DFT results

r2SCAN+rVV10 with HSE06 band edges run on ordered Cd0.5Zn0.5Se (Pmn21), native Se interstitial finished: emission bandwidth at 300 K for electron capture by a center of charge +1 = 0.26 eV
DFT (r2SCAN) run on ScIn(AsO4)2 (I-4m2), (100) surface, ending in 2 O over ScInAs2O4, from the bulk band edges finished: electron affinity = 4.8 eV
DFT (r2SCAN) run on Bi14MoO24(112) surface (P1), top layer BiO, then Bi2O2 and Bi2O4, from the bulk band edges finished: ionization potential = 5.5 eV
r2SCAN with HSE06 band edges run on dmitryivanovite (monocalcium aluminate), Al antisite on the Ca site, 4e (0.0, 0.21, 0.13) finished: transition level ε(+/0) measured from the VBM = 5.39 eV, transition level ε(+/0) measured down from the CBM = 0.87 eV, transition level ε(0/-) measured from the VBM = 5.52 eV, transition level ε(0/-) measured down from the CBM = 0.74 eV
DFT (r2SCAN) run on O12TaTi5 (C2/m) finished: shortest Ti–O bond length = 1.91 Å, shortest Ta–O bond length = 1.98 Å
hybrid DFT (HSE06) run on InAl3Sb4 (P-43m), (100) surface, ending in Al (out of InAl) over 2 Sb, from the bulk band edges finished: ionization potential = 5.5 eV
DFT (r2SCAN) run on TiGe2O6 (C2/c), (110) surface, ending in O over O and Ti finished: Δz of surface O (positive away from the slab center) = 0.11 Å
DFT (r2SCAN) run on Cr3Ge (Pm-3n), dilute As impurity (remark: it replaces Ge) finished: enthalpy of dissolution per solute atom at saturation = 0.93 eV, solute-induced volume change = -1.1 Å³ per solute atom